Relaxed structures from a DFT study of the reaction O-H* + ZnEt2 → O-ZnEt* + C2H6 (first ligand exchange) on α-cristobalite SiO2(101) with 2.4 OSiMe3 and 2.4 OH per nm²

They can include metastable forms, forms that only their symmetry keeps from distorting, and reference structures, such as a clean host or a free molecule. Many lattices were held, and may come from another functional. Learned potentials proposed many of the starting structures, and made any amorphous part.

A slab (16 C, 58 H, 64 O, 36 Si and 1 Zn atoms), relaxed in r2SCAN+rVV10 with the first 40 atoms held:
175
Lattice="12.8567 0 0 -2.0524 12.6918 0 0 0 25" pbc="T T F"
H 7.08 2.814 6
H 3.353 5.987 6
H -0.375 9.16 6
H 8.755 12.333 6
H 1.73 0.184 6.474
H 10.859 3.357 6.474
H 7.132 6.53 6.474
H 3.405 9.703 6.474
O 5.86 1.102 7.332
O 2.133 4.275 7.332
O 11.262 7.448 7.332
O 7.535 10.621 7.332
Si 6.589 2.542 7.355
Si 2.862 5.715 7.355
Si -0.866 8.888 7.355
Si 8.264 12.061 7.355
Si 2.254 0.294 7.843
O 9.266 0.518 7.774
Si 11.383 3.467 7.843
O 5.539 3.691 7.774
Si 7.656 6.64 7.843
O 1.812 6.864 7.774
Si 3.929 9.813 7.843
O 10.942 10.037 7.774
O 0 2.816 7.898
O 9.129 5.989 7.898
O 5.402 9.162 7.898
O 1.675 12.335 7.898
Si 5.232 0.017 8.345
O 2.383 1.84 8.29
Si 1.505 3.19 8.345
O 11.512 5.013 8.29
Si 10.634 6.363 8.345
O 7.785 8.186 8.29
Si 6.907 9.536 8.345
O 4.058 11.358 8.29
O 7.806 2.577 8.414
O 4.078 5.75 8.414
O 0.351 8.923 8.414
O 9.48 12.096 8.414
Si 9.104 1.722 8.84
Si 5.377 4.894 8.841
Si 1.648 8.07 8.833
O 10.411 2.671 8.869
O 6.683 5.845 8.867
O 2.957 9.016 8.868
Si 10.78 11.235 8.857
O -0.774 12.193 8.869
O 5.25 0.621 9.847
O 10.682 6.991 9.835
O 6.976 10.174 9.828
O 1.506 3.785 9.863
O 8.889 1.128 10.322
O 5.175 4.294 10.322
O 1.408 7.466 10.303
O 10.606 10.636 10.351
O 5.916 8.201 11.164
O 9.709 5.029 11.266
Si 10.303 6.532 11.335
Si 6.528 9.689 11.3
O 2.115 11.408 11.288
Si 4.843 0.183 11.351
O 0.538 1.88 11.382
Si 1.164 3.372 11.393
O 3.667 6.91 11.546
O 7.419 3.8 11.641
O 11.11 0.605 11.668
Si 2.178 7.505 11.716
Si 9.592 1.142 11.772
Si 5.905 4.338 11.762
O -0.105 10.077 11.839
Si -1.615 10.652 11.841
O 9.175 7.523 11.932
O 5.394 10.686 11.867
O 3.767 1.219 11.961
O 0.064 4.359 12.062
Si 5.118 7.225 12.183
O 6.154 0.219 12.293
Si 12.562 0.868 12.325
O 2.488 3.455 12.314
Si 8.885 4.06 12.271
O 11.605 6.608 12.282
O 2.267 9.009 12.301
O 7.777 9.725 12.314
Si 1.41 10.386 12.332
O 9.646 2.637 12.4
O 5.942 5.848 12.354
O -1.556 12.162 12.43
O 8.755 0.164 12.737
O 1.359 6.572 12.732
O 5.087 3.384 12.761
O 10.335 9.739 12.816
Si 5.329 11.998 12.812
Si 3.708 2.549 12.876
Si -0.021 5.751 12.89
Si 8.998 8.83 12.878
O 4.998 7.878 13.661
O 8.833 4.678 13.768
H 4.598 8.75 13.753
O 1.491 10.95 13.844
O 12.427 1.447 13.853
H 8.469 5.563 13.88
H 11.882 2.238 13.978
H -0.188 8.582 14.18
H 0.735 11.399 14.25
O 5.122 11.52 14.33
O 3.503 2.169 14.424
O 8.681 8.33 14.363
O -0.217 5.522 14.473
H 7.768 1.811 14.632
H 6.025 1.68 14.885
H 11.112 8.161 14.883
H 4.262 5.213 14.957
H 2.401 7.196 15.062
C -0.68 8.251 15.1
H -1.22 11.325 15.065
H 1.938 0.005 15.27
C 6.999 1.488 15.342
H 10.048 2.234 15.281
H 11.291 3.487 15.444
H 1.258 3.992 15.418
H 5.629 4.191 15.417
H 6.165 9.549 15.578
C 4.619 4.498 15.705
Si 0.057 6.653 15.687
H -0.547 9.044 15.839
C -0.854 12.065 15.79
Si 5.183 12.378 15.761
H 7.647 12.465 15.813
Si 3.509 3.009 15.864
H 5.782 7.868 15.93
C 10.627 2.816 16.006
H 7.544 5.817 16.021
C 1.873 6.947 15.986
Si 8.223 8.196 15.952
H 9.305 5.943 16.055
Zn 12.629 0.64 16.193
H 7.101 2.128 16.224
C 1.748 3.448 16.228
C 6.448 8.692 16.192
H 2.877 11.742 16.328
H 1.183 2.524 16.39
C 8.382 6.4 16.419
H 9.907 3.475 16.509
H 2.386 6.107 16.454
H 9.526 10.239 16.499
C 6.865 12.181 16.526
H 4.686 5.029 16.661
H 1.968 7.81 16.657
H 0.655 10.771 16.747
C 3.851 11.633 16.815
H 4.043 10.561 16.933
H 7.069 11.168 16.873
C 11.403 1.931 16.984
C 9.359 9.266 16.973
C -0.227 11.374 17.005
H 1.66 4.034 17.147
H 10.334 8.796 17.114
H 3.564 0.933 17.193
H 5.151 1.703 17.231
C 4.079 1.896 17.236
C -0.746 6.02 17.239
H 11.022 6.005 17.173
H 6.277 8.952 17.243
H 9.008 0.16 17.385
H -0.417 5.003 17.47
H 8.361 6.287 17.509
H -0.943 10.707 17.494
H 10.708 1.396 17.638
H 12.001 2.562 17.655
H 0.094 12.092 17.766
H 3.789 12.078 17.812
H 8.929 9.447 17.963
H -0.471 6.661 18.084
H 3.826 2.361 18.196

A slab (14 C, 52 H, 64 O, 36 Si and 1 Zn atoms), relaxed in r2SCAN+rVV10 with the first 40 atoms held:
167
Lattice="12.8567 0 0 -2.0524 12.6918 0 0 0 25" pbc="T T F"
H 7.08 2.814 6
H 3.353 5.987 6
H -0.375 9.16 6
H 8.755 12.333 6
H 1.73 0.184 6.474
H 10.859 3.357 6.474
H 7.132 6.53 6.474
H 3.405 9.703 6.474
O 5.86 1.102 7.332
O 2.133 4.275 7.332
O 11.262 7.448 7.332
O 7.535 10.621 7.332
Si 6.589 2.542 7.355
Si 2.862 5.715 7.355
Si -0.866 8.888 7.355
Si 8.264 12.061 7.355
Si 2.254 0.295 7.843
O 9.267 0.518 7.774
Si 11.383 3.467 7.843
O 5.539 3.691 7.774
Si 7.656 6.64 7.843
O 1.812 6.864 7.774
Si 3.929 9.813 7.843
O 10.941 10.037 7.774
O 0 2.816 7.898
O 9.129 5.989 7.898
O 5.402 9.162 7.898
O 1.675 12.335 7.898
Si 5.232 0.017 8.345
O 2.383 1.84 8.29
Si 1.505 3.19 8.345
O 11.512 5.013 8.29
Si 10.634 6.363 8.345
O 7.785 8.186 8.29
Si 6.907 9.536 8.345
O 4.058 11.358 8.29
O 7.806 2.577 8.414
O 4.078 5.75 8.414
O 0.351 8.923 8.414
O 9.481 12.096 8.414
Si 9.104 1.723 8.833
Si 5.377 4.892 8.848
Si 1.648 8.069 8.841
Si 10.778 11.234 8.85
O 10.41 2.672 8.866
O 6.682 5.846 8.868
O 2.958 9.016 8.868
O -0.773 12.189 8.869
O 5.272 0.65 9.829
O 1.547 3.802 9.846
O 10.687 6.996 9.834
O 6.923 10.145 9.854
O 8.878 1.114 10.302
O 5.182 4.304 10.339
O 1.422 7.495 10.33
O 10.58 10.601 10.324
O 9.609 5.078 11.22
O 2.12 11.418 11.231
Si 4.838 0.198 11.312
O 0.488 1.913 11.305
Si 10.258 6.556 11.328
O 5.876 8.225 11.282
Si 1.125 3.392 11.354
Si 6.509 9.71 11.356
O 11.114 0.575 11.613
Si 9.622 1.163 11.732
O 3.618 6.941 11.667
O 7.373 3.791 11.75
Si 5.858 4.334 11.807
Si 2.125 7.541 11.78
O -0.101 10.063 11.758
Si -1.605 10.656 11.793
O 3.726 1.213 11.893
O 0.042 4.442 11.921
O 9.149 7.582 11.904
O 5.399 10.715 11.98
O 6.123 0.247 12.285
Si 12.56 0.892 12.289
O 9.678 2.67 12.309
O 2.415 3.446 12.331
Si 8.885 4.07 12.263
O 11.523 6.608 12.326
Si 5.08 7.233 12.286
Si 1.385 10.429 12.287
O -1.513 12.179 12.32
O 5.888 5.84 12.414
O 2.226 9.049 12.375
O 7.78 9.764 12.35
O 8.753 0.231 12.715
Si 3.631 2.517 12.845
O 4.998 3.378 12.782
O 1.266 6.64 12.791
O 10.359 9.774 12.815
Si 5.326 12.086 12.84
Si -0.079 5.741 12.871
Si 9.018 8.868 12.881
O 12.438 1.438 13.784
O 8.935 4.677 13.767
O 5.001 7.852 13.788
O 1.381 11.087 13.776
H 1.191 12.029 13.849
H 8.417 5.469 13.943
H 4.521 8.68 13.897
O 3.382 1.99 14.352
H 7.584 2.251 14.36
O -0.267 5.339 14.413
O 8.774 8.379 14.39
O 5.138 11.807 14.417
H -0.112 8.418 14.701
H 6.626 6.178 14.919
H 11.033 8.039 14.924
H 5.973 1.857 14.962
H 3.538 5.039 14.982
Zn 12.624 0.22 15.095
H 6.295 9.807 15.114
H 9.901 1.026 15.156
C 7.035 1.856 15.22
H 5.059 4.257 15.428
C -0.841 7.974 15.39
H 7.904 11.962 15.427
H 0.764 3.194 15.452
Si 7.642 0.15 15.65
C 4.014 4.391 15.726
C 9.515 0.209 15.776
Si 3.201 2.723 15.84
Si -0.327 6.237 15.81
C 7.229 6.386 15.808
Si 7.967 8.096 15.811
H 10.568 10.605 15.844
H 7.974 5.596 15.939
H 2.075 6.811 15.895
H 7.191 2.559 16.046
C 6.656 9.386 16.053
C 1.383 2.766 16.245
H -0.851 8.598 16.289
H 0.119 11.246 16.268
H 1.047 1.737 16.439
C 10.812 11.528 16.387
H 10.367 5.228 16.457
C 1.353 6.386 16.599
H 5.794 8.97 16.582
H 4.004 4.924 16.681
H 6.544 6.316 16.661
H 7.053 10.207 16.656
H 9.841 0.375 16.809
C 11.358 5.303 16.914
H 3.806 0.608 16.96
H 11.73 4.282 17.044
H 1.754 5.443 16.969
C -0.658 11.418 17.02
C 4.021 1.667 17.131
H 3.754 11.985 17.057
H 5.104 1.791 17.157
H 1.204 3.319 17.172
H 9.941 7.472 17.207
C 9.146 8.216 17.245
H 10.041 11.652 17.156
C 4.816 12.192 17.21
H 9.605 9.206 17.315
H 1.281 7.076 17.448
H 5.291 11.269 17.545
H -0.39 12.322 17.575
H -0.61 10.583 17.729
H 11.256 5.753 17.905
H 6.951 0.234 18.018
H 3.63 1.922 18.122
H 8.577 8.048 18.167

A slab (14 C, 52 H, 64 O, 36 Si and 1 Zn atoms), relaxed in r2SCAN+rVV10 with the first 40 atoms held:
167
Lattice="12.8567 0 0 -2.0524 12.6918 0 0 0 25" pbc="T T F"
H 7.08 2.814 6
H 3.353 5.987 6
H -0.375 9.16 6
H 8.755 12.333 6
H 1.73 0.184 6.474
H 10.859 3.357 6.474
H 7.132 6.53 6.474
H 3.405 9.703 6.474
O 5.86 1.102 7.332
O 2.133 4.275 7.332
O 11.262 7.448 7.332
O 7.535 10.621 7.332
Si 6.589 2.542 7.355
Si 2.862 5.715 7.355
Si -0.866 8.888 7.355
Si 8.264 12.061 7.355
Si 2.254 0.295 7.843
O 9.267 0.518 7.774
Si 11.383 3.467 7.843
O 5.539 3.691 7.774
Si 7.656 6.64 7.843
O 1.812 6.864 7.774
Si 3.929 9.813 7.843
O 10.941 10.037 7.774
O 0 2.816 7.898
O 9.129 5.989 7.898
O 5.402 9.162 7.898
O 1.675 12.335 7.898
Si 5.232 0.017 8.345
O 2.383 1.84 8.29
Si 1.505 3.19 8.345
O 11.512 5.013 8.29
Si 10.634 6.363 8.345
O 7.785 8.186 8.29
Si 6.907 9.536 8.345
O 4.058 11.358 8.29
O 7.806 2.577 8.414
O 4.078 5.75 8.414
O 0.351 8.923 8.414
O 9.481 12.096 8.414
Si 9.104 1.723 8.833
Si 5.377 4.893 8.847
Si 1.648 8.069 8.842
O 10.41 2.673 8.867
O 6.682 5.846 8.867
O 2.958 9.016 8.868
Si 10.778 11.234 8.85
O -0.773 12.189 8.869
O 5.267 0.653 9.829
O 1.547 3.803 9.845
O 10.687 6.994 9.836
O 6.925 10.147 9.853
O 8.879 1.113 10.302
O 5.182 4.303 10.339
O 1.428 7.493 10.331
O 10.581 10.603 10.325
O 9.627 5.065 11.221
O 2.142 11.408 11.233
Si 4.853 0.191 11.315
O 0.51 1.902 11.305
Si 10.269 6.546 11.331
O 5.893 8.214 11.275
Si 1.138 3.385 11.355
Si 6.52 9.702 11.354
O 11.127 0.579 11.594
Si 9.631 1.156 11.727
O 7.383 3.79 11.735
O 3.63 6.94 11.667
O -0.09 10.069 11.746
Si 5.867 4.328 11.802
Si 2.135 7.536 11.779
Si -1.597 10.653 11.792
O 3.741 1.194 11.919
O 0.054 4.426 11.936
O 9.158 7.564 11.919
O 5.409 10.697 11.989
O 6.152 0.245 12.268
Si 12.566 0.89 12.286
O 9.679 2.66 12.314
O 2.436 3.441 12.32
Si 8.891 4.062 12.26
O 11.539 6.599 12.322
Si 5.094 7.229 12.283
O 7.797 9.757 12.339
Si 1.394 10.424 12.285
O -1.514 12.174 12.332
O 5.895 5.832 12.416
O 2.229 9.041 12.379
O 8.779 0.209 12.711
O 5.017 3.366 12.778
O 1.282 6.628 12.791
O 10.375 9.76 12.811
Si 5.343 12.077 12.836
Si 3.645 2.513 12.851
Si -0.065 5.733 12.875
Si 9.03 8.861 12.882
O 12.428 1.45 13.774
O 8.933 4.67 13.764
O 5.021 7.855 13.782
O 1.384 11.08 13.775
H 1.175 12.018 13.847
H 8.403 5.455 13.938
H 4.551 8.69 13.887
H 7.572 2.234 14.327
O 3.387 2.01 14.365
O -0.253 5.34 14.419
O 8.779 8.391 14.395
O 5.142 11.807 14.412
H -0.092 8.405 14.72
H 5.958 1.876 14.941
H 3.44 5.084 14.9
H 6.64 6.188 14.907
H 11.044 8.047 14.904
Zn 12.606 0.262 15.111
H 6.331 9.845 15.128
H 9.879 1 15.176
C 7.019 1.863 15.196
H 4.991 4.361 15.346
H 0.738 3.179 15.44
C -0.842 7.971 15.392
H 7.879 11.958 15.566
Si 7.608 0.158 15.651
C 3.947 4.473 15.655
C 9.474 0.223 15.834
Si 3.187 2.786 15.828
Si -0.354 6.228 15.819
C 7.238 6.386 15.801
Si 7.971 8.099 15.814
H 7.983 5.596 15.929
H 10.53 10.655 15.882
H 7.19 2.579 16.008
H 2.037 6.831 16.018
C 6.648 9.378 16.061
C 1.369 2.772 16.233
H -0.865 8.596 16.29
H 0.095 11.264 16.252
H 1.074 1.73 16.422
H 10.316 5.225 16.389
C 10.795 11.579 16.412
H 5.761 8.936 16.525
H 3.935 5.031 16.595
H 6.548 6.309 16.649
C 1.293 6.369 16.675
H 7.011 10.169 16.723
H 9.763 0.461 16.863
C 11.294 5.284 16.875
H 11.656 4.258 16.993
H 1.695 5.419 17.027
C -0.663 11.456 17.017
H 3.662 12.029 16.99
H 3.81 0.743 17.073
C 4.039 1.809 17.162
H 5.123 1.923 17.152
H 1.165 3.313 17.162
H 9.956 7.487 17.196
C 9.149 8.217 17.249
H 10.04 11.718 17.195
C 4.726 12.196 17.18
H 9.592 9.213 17.336
H 1.173 7.024 17.545
H 5.159 11.246 17.498
H -0.371 12.362 17.557
H -0.613 10.629 17.736
H 11.166 5.712 17.873
H 6.863 0.211 18.011
H 3.677 2.138 18.142
H 8.586 8.023 18.169

A slab (14 C, 52 H, 64 O, 36 Si and 1 Zn atoms), relaxed in r2SCAN+rVV10 with the first 40 atoms held:
167
Lattice="12.8567 0 0 -2.0524 12.6918 0 0 0 25" pbc="T T F"
H 7.08 2.814 6
H 3.353 5.987 6
H -0.375 9.16 6
H 8.755 12.333 6
H 1.73 0.184 6.474
H 10.859 3.357 6.474
H 7.132 6.53 6.474
H 3.405 9.703 6.474
O 5.86 1.102 7.332
O 2.133 4.275 7.332
O 11.262 7.448 7.332
O 7.535 10.621 7.332
Si 6.589 2.542 7.355
Si 2.862 5.715 7.355
Si -0.866 8.888 7.355
Si 8.264 12.061 7.355
Si 2.254 0.295 7.843
O 9.267 0.518 7.774
Si 11.383 3.467 7.843
O 5.539 3.691 7.774
Si 7.656 6.64 7.843
O 1.812 6.864 7.774
Si 3.929 9.813 7.843
O 10.941 10.037 7.774
O 0 2.816 7.898
O 9.129 5.989 7.898
O 5.402 9.162 7.898
O 1.675 12.335 7.898
Si 5.232 0.017 8.345
O 2.383 1.84 8.29
Si 1.505 3.19 8.345
O 11.512 5.013 8.29
Si 10.634 6.363 8.345
O 7.785 8.186 8.29
Si 6.907 9.536 8.345
O 4.058 11.358 8.29
O 7.806 2.577 8.414
O 4.078 5.75 8.414
O 0.351 8.923 8.414
O 9.481 12.096 8.414
Si 9.105 1.723 8.836
Si 5.376 4.892 8.847
Si 1.649 8.068 8.836
O 10.41 2.674 8.867
O 6.681 5.846 8.868
O 2.957 9.018 8.868
Si 10.78 11.233 8.851
O -0.773 12.19 8.868
O 5.266 0.642 9.835
O 1.536 3.818 9.84
O 10.681 7.003 9.83
O 6.925 10.149 9.852
O 8.886 1.119 10.31
O 5.171 4.303 10.336
O 1.424 7.473 10.314
O 10.599 10.595 10.326
O 9.513 5.147 11.229
Si 4.766 0.25 11.315
O 0.389 1.974 11.27
Si 1.063 3.437 11.342
Si 10.204 6.607 11.32
O 5.79 8.288 11.288
Si 6.459 9.759 11.349
O 2.036 11.474 11.26
O 11.064 0.582 11.72
O 3.595 6.906 11.712
Si 9.584 1.208 11.762
O 3.682 1.321 11.834
O 7.329 3.766 11.779
Si 5.83 4.355 11.811
Si 2.115 7.549 11.767
O 9.114 7.68 11.846
Si -1.629 10.692 11.815
O -0.009 4.515 11.883
O -0.139 10.058 11.872
O 5.361 10.81 11.914
O 6.014 0.278 12.342
Si 12.542 0.935 12.299
O 9.674 2.731 12.29
Si 8.837 4.106 12.271
O 11.45 6.652 12.342
Si 5.063 7.246 12.292
O 2.255 9.078 12.291
Si 1.367 10.436 12.309
O -1.516 12.231 12.278
O 2.327 3.489 12.352
O 5.917 5.877 12.372
O 7.697 9.804 12.385
O 8.654 0.338 12.75
Si 3.567 2.579 12.842
O 4.924 3.465 12.803
O 1.205 6.711 12.788
O 10.282 9.864 12.834
Si 5.26 12.14 12.832
Si -0.132 5.797 12.858
Si 8.965 8.923 12.872
O 12.535 1.482 13.798
O 8.885 4.698 13.78
O 5.011 7.825 13.811
O 1.326 11.067 13.809
H 4.579 8.674 13.949
H 8.386 5.502 13.958
H 2.102 11.533 14.135
O 3.334 2.043 14.345
O -0.304 5.396 14.404
O 8.738 8.371 14.361
O 5.065 11.781 14.397
H 7.706 2.257 14.562
H -0.094 8.513 14.582
H 11.07 8.143 14.926
Zn 0.267 0.298 15.021
H 6.043 1.84 14.983
H 6.681 6.147 15.139
H 6.317 9.827 15.111
H 3.804 5.019 15.167
H 9.931 0.868 15.296
C 7.079 1.798 15.332
C -0.774 8.083 15.325
H 7.863 11.794 15.383
H 0.815 3.419 15.466
H 5.219 4.072 15.631
H 2.162 6.898 15.597
Si 7.624 0.049 15.678
C 9.494 0.012 15.821
Si -0.238 6.358 15.762
Si 8.001 8.138 15.827
Si 3.195 2.705 15.864
C 4.177 4.285 15.888
H 11.06 10.743 15.935
H 8.16 5.633 16
C 7.374 6.39 15.952
C 6.586 9.324 16.04
H -0.208 11.439 16.096
H 7.162 2.424 16.227
H -0.722 8.725 16.21
C 1.392 2.953 16.268
C -1.27 11.645 16.268
C 1.508 6.523 16.39
H 5.694 8.807 16.407
H 0.923 1.992 16.519
H 10.492 5.457 16.629
H 1.937 5.597 16.77
H 6.857 10.091 16.768
H 9.811 0.058 16.869
H 3.448 0.485 16.918
H 4.164 4.757 16.876
H 6.795 6.307 16.879
C 11.518 5.515 17.003
H 3.657 11.926 17.011
H 4.95 1.412 17.068
C 3.863 1.483 17.095
H 9.614 9.491 17.132
H 1.294 3.565 17.171
H 11.86 4.49 17.169
H 1.524 7.257 17.203
H 10.065 7.782 17.2
C 9.221 8.472 17.192
C 4.726 12.064 17.193
H 5.134 11.101 17.501
C -1.553 11.925 17.743
H 10.242 12.109 17.929
H 6.881 0.066 18.034
H 11.505 6.029 17.969
H 1.046 0.109 18.106
H 3.574 1.78 18.109
H 8.702 8.378 18.153
H -1.257 11.078 18.374

A slab (14 C, 52 H, 64 O, 36 Si and 1 Zn atoms), relaxed in r2SCAN+rVV10 with the first 40 atoms held:
167
Lattice="12.8567 0 0 -2.0524 12.6918 0 0 0 25" pbc="T T F"
H 7.08 2.814 6
H 3.353 5.987 6
H -0.375 9.16 6
H 8.755 12.333 6
H 1.73 0.184 6.474
H 10.859 3.357 6.474
H 7.132 6.53 6.474
H 3.405 9.703 6.474
O 5.86 1.102 7.332
O 2.133 4.275 7.332
O 11.262 7.448 7.332
O 7.535 10.621 7.332
Si 6.589 2.542 7.355
Si 2.862 5.715 7.355
Si -0.866 8.888 7.355
Si 8.264 12.061 7.355
Si 2.254 0.294 7.843
O 9.266 0.518 7.774
Si 11.383 3.467 7.843
O 5.539 3.691 7.774
Si 7.656 6.64 7.843
O 1.812 6.864 7.774
Si 3.929 9.813 7.843
O 10.942 10.037 7.774
O 0 2.816 7.898
O 9.129 5.989 7.898
O 5.402 9.162 7.898
O 1.675 12.335 7.898
Si 5.232 0.017 8.345
O 2.383 1.84 8.29
Si 1.505 3.19 8.345
O 11.512 5.013 8.29
Si 10.634 6.363 8.345
O 7.785 8.186 8.29
Si 6.907 9.536 8.345
O 4.058 11.358 8.29
O 7.806 2.577 8.414
O 4.078 5.75 8.414
O 0.351 8.923 8.414
O 9.48 12.096 8.414
Si 9.104 1.723 8.834
Si 5.377 4.893 8.848
Si 1.648 8.069 8.841
O 10.41 2.672 8.868
O 6.682 5.846 8.868
O 2.958 9.016 8.868
Si 10.777 11.234 8.85
O -0.773 12.189 8.87
O 5.271 0.651 9.829
O 1.552 3.801 9.845
O 10.686 6.993 9.836
O 6.927 10.148 9.853
O 8.877 1.114 10.302
O 5.182 4.306 10.341
O 1.42 7.496 10.33
O 10.579 10.601 10.324
O 9.598 5.086 11.232
O 2.109 11.428 11.236
Si 4.833 0.206 11.313
O 0.476 1.922 11.308
Si 10.252 6.562 11.332
O 5.867 8.233 11.274
Si 1.119 3.398 11.353
Si 6.504 9.717 11.353
O 11.11 0.572 11.616
Si 9.62 1.165 11.732
O 3.614 6.94 11.674
O 7.367 3.791 11.763
Si 5.854 4.341 11.811
Si 2.122 7.545 11.781
O -0.104 10.063 11.765
Si -1.607 10.66 11.794
O 3.725 1.229 11.89
O 0.038 4.457 11.903
O 9.146 7.595 11.901
O 5.394 10.725 11.97
O 6.117 0.255 12.286
Si 12.555 0.894 12.29
O 9.681 2.674 12.304
O 2.402 3.452 12.339
Si 8.881 4.07 12.271
O 11.514 6.614 12.335
Si 5.078 7.242 12.283
Si 1.382 10.432 12.291
O -1.509 12.186 12.315
O 5.89 5.85 12.41
O 2.228 9.055 12.372
O 7.769 9.769 12.354
O 8.747 0.24 12.719
Si 3.624 2.528 12.848
O 4.986 3.396 12.789
O 1.258 6.652 12.796
O 10.351 9.787 12.818
Si 5.32 12.093 12.837
Si -0.082 5.746 12.868
Si 9.013 8.878 12.882
O 12.431 1.434 13.787
O 8.934 4.667 13.78
O 5.003 7.868 13.783
O 1.38 11.083 13.782
H 4.507 8.687 13.889
H 1.183 12.024 13.861
H 8.383 5.433 13.973
H 7.548 2.248 14.349
O 3.377 1.994 14.353
O -0.261 5.317 14.403
O 8.773 8.389 14.391
O 5.129 11.806 14.412
H -0.105 8.365 14.756
H 6.625 6.199 14.868
H 11.025 8.018 14.912
H 5.938 1.856 14.952
H 3.435 5.047 14.991
Zn 12.604 0.213 15.097
H 6.27 9.804 15.143
H 9.867 1.064 15.187
C 6.999 1.857 15.21
H 4.984 4.312 15.424
C -0.868 7.928 15.412
H 7.884 11.997 15.419
H 0.725 3.127 15.452
Si 7.613 0.155 15.647
C 3.937 4.413 15.729
C 9.484 0.231 15.788
Si 3.173 2.722 15.841
Si -0.396 6.176 15.819
C 7.196 6.398 15.78
Si 7.962 8.097 15.809
H 10.533 10.588 15.821
H 7.924 5.598 15.943
H 7.155 2.564 16.033
H 1.987 6.78 16.085
C 6.674 9.405 16.073
C 1.354 2.708 16.241
H 10.263 5.16 16.312
H -0.899 8.539 16.318
H 0.08 11.217 16.272
H 1.056 1.664 16.415
C 10.773 11.504 16.375
H 6.475 6.338 16.603
H 7.103 10.237 16.637
H 3.917 4.939 16.687
C 1.233 6.295 16.713
H 5.837 9.006 16.654
H 9.804 0.377 16.825
C 11.229 5.205 16.822
H 11.591 4.175 16.912
H 3.773 0.627 17.003
H 1.631 5.336 17.041
C -0.702 11.386 17.018
H 3.715 11.979 17.03
C 4.009 1.687 17.139
H 5.094 1.794 17.14
H 9.995 11.622 17.138
H 1.151 3.235 17.178
H 9.909 7.408 17.21
C 9.137 8.175 17.248
C 4.776 12.185 17.196
H 9.624 9.15 17.328
H 5.249 11.257 17.521
H 1.095 6.921 17.601
H -0.436 12.284 17.584
H -0.661 10.545 17.722
H 11.081 5.598 17.831
H 6.905 0.216 18.014
H 3.643 1.977 18.129
H 8.557 8.018 18.165
